1. the Si vacancy on Ni/Si-terminated fluorite NiSi2(331), ideal cut, lowest-energy termination: DFT (PBEsol) (remark: the same calculation in r2SCAN missed its lab check on pure metals' adatoms; which defect holds an off-stoichiometry is unsure; this ideal face wouldn't be stable in equilibrium) activation energy Q for [$\bar{1}$10] diffusion, formation plus migration, at exact stoichiometry and 300 °C 2.14 eV, activation energy Q for diffusion transverse to [$\bar{1}$10], formation plus migration, at exact stoichiometry and 300 °C 2.68 eV
2. octafluorocyclobutane adsorbed on amorphous SiO2 with 4.1 Si-CH3 per nm², intact molecule, surface coverage 0.69 nm^-2: r²SCAN+rVV10 (remark: one small patch, and a learned potential made the glass) distortion energy of the surface on adsorption 0.01 eV, adsorbate deformation energy 0.00 eV, interaction energy of adsorbate and substrate frozen in their adsorbed geometries -0.41 eV, dispersion component of the adsorption energy from the nonlocal correlation functional -0.29 eV
3. Nb in place of Ga at the 180° domain wall on (10-10) in wurtzite GaN, the zigzag inversion boundary IDB*, charge +2, one defect per 99 Å² of wall: r²SCAN on r²SCAN+rVV10 geometries (remark: not checked against measurements; uncorrected for its images' field, which can attract the wall) binding energy between defect and domain wall, E$_b$ > 0 for attraction 0.200 eV, abs(ΔE) between the two domains 0.000 eV
4. reaction Ru(chd)(CO)3* → Ru(CO)3* + chd* on Ru(0001) precovered with 7.5 NH per nm², 1.59 nm² cell, chd: 1,3-cyclohexadiene: r²SCAN+rVV10//rev-vdW-DF2 (remark: the same calculation in rev-vdW-DF2 missed its lab check on clean surfaces' barriers; only an estimate, as no saddle converged) E$_{TS}$ − E$_{IS}$, with the adsorbed reactant as initial state 2.08 eV, transition-state energy relative to the gas-phase reactant -1.52 eV
5. H + Kr system (two neutral atoms in free space), lowest electronic state found, unrestricted calculation: scalar-relativistic r²SCAN expectation value of the total spin-squared operator S² at r = 0.6 Å 0.75, expectation value of the total spin-squared operator S² at r = 0.7 Å 0.75, expectation value of the total spin-squared operator S² at r = 0.8 Å 0.75, expectation value of the total spin-squared operator S² at r = 0.9 Å 0.75, expectation value of the total spin-squared operator S² at r = 1 Å 0.75, expectation value of the total spin-squared operator S² at r = 1.1 Å 0.75
6. W-substitutional Pb in freestanding ML 2H-WS$_2$: HSE06 hybrid DFT (remark: the same atoms are lower as another defect; a lower bound, as the guest's own compounds aren't counted; not checked against measurements) E$_f$ (q = 0, W-rich, μ_Pb = μ(fcc Pb)) 7.41 eV, E$_f$ (q = 0, S-rich, μ_Pb = μ(fcc Pb)) 4.66 eV
7. benzotriazole adsorbed on TiN(111), with a full layer of NH in the places of the next N, intact molecule, surface coverage 1.08 nm^-2: rev-vdW-DF2 (remark: not checked against measurements; an idealized termination) adsorption energy (negative if bound) -0.58 eV
8. bare MgO(100), C atom (bonded to H, N and 2 C; one of 2 alike) of intact adsorbed SiH3(NiPr2), coverage 0.71 per nm²: r²SCAN+rVV10 d(C–H) 1.09 Å, d(C–N) 1.48 Å, carbon–carbon bond length 1.53 Å, height along the surface normal, measured from the adsorbate-free slab's topmost heavy atom 3.2 Å
9. wet-etch reaction in which aqueous OH⁻ breaks the Si-Si bond of silicon modeled as a Si(OH)$_3$-SiH$_3$ cluster, microsolvated by 2 extra waters, 1 mol/L etchant, associative route: DLPNO-CCSD(T)/CBS//B3LYP-D4 plus ωB97M-V/SMD solvation (remark: this method missed its lab check; the change with temperature is unreliable) common logarithm of the transition-state theory (TST) rate per bond per second in 1 molar etchant at 80 °C 5.1
10. an extra Ru atom in amorphous HfO2, charge +2, mean over cells: HSE06 on r²SCAN geometries (remark: not checked against measurements; a learned potential made the glass; a lower path may be missing; a saddle is unconfirmed; an electronic state is unsure) E$_m$ (10 Å, from lowest-energy site) 3.54 eV
11. rutile cell of 8 TiO$_2$ formula units in which 1 In and 1 Sb occupy Ti sites, T = 0 K, single domain, strain fixed at the zero-stress geometry, most favorable configuration found, SG Cm, ideal rutile cell axes, a ≤ b: r²SCAN+rVV10 with PBEsol's Born charges and ε∞ (remark: this method missed its lab check; the cell is polar, so this may be a frozen ferroelectric's response; undoped rutile TiO2 comes out much too soft) orientationally averaged static dielectric constant 106, static dielectric constant along a 84.6, ε$_b$(0) 84.6, c-axis static dielectric constant 150
12. bare α-Al2O3(0001), surface Al atom (bonded to 3 O, and to C of the adsorbate; 0.5 Å above the adsorbate-free surface's top heavy atom; one of 2 alike) beside reacted GaMe3 (split into CH3Ga (on O) and 2 × CH3 (on Al)), coverage 0.73 per nm²: r²SCAN ΔSCF on r²SCAN+rVV10 geometries (remark: its lab check passed, but had no case like this; other products may be lower) Al 2p3/2 BE shift from the substrate signal -1.09 eV, initial-state component of the Al 2p3/2 binding energy shift with respect to the substrate line -1.36 eV, Al 2p3/2 XPS shift due to final-state effects, measured from the substrate's own peak 0.27 eV